Calculations on orthorhombic Ag$_{5}$BS$_{4}$ in Pmmn, #59 with r2SCAN (remark: may be too low, without LO-TO splitting) yield an upper limit of the phonon spectrum of 631 cm^-1.

With r2SCAN, we obtain for triclinic AgO$_{14}$P$_{4}$Ru$_{2}$ in P-1, #2 (remark: may be too low, without LO-TO splitting) an upper limit of the phonon spectrum of 1146 cm^-1.